1. ordered AgZnAl<sub>0.5</sub>Ga<sub>0.5</sub>Se<sub>3</sub> [P1]: BEEF-vdW formation energy -0.58 eV/atom
2. barium nickelate [P63mc], tungsten incorporated on the nickel sublattice, substituted fraction x = 1/6: BEEF-vdW net spin moment of the cell 1.999 μB, largest spin moment on one atom 1.359 μB
3. (001) Pd<sub>4</sub>Mn surface [I4/m], 3.9 Å thin film: r²SCAN (remark: not the ground state) density of states within about 0.2 eV of the Fermi level 0.939 states/eV per atom, spin polarisation near the Fermi level -1.52 %, largest spin moment on one atom 4.406 μB
4. ordered Sc<sub>3</sub>Hf<sub>0.5</sub>Zr<sub>0.5</sub>O [Cm]: r²SCAN formation energy -1.27 eV/atom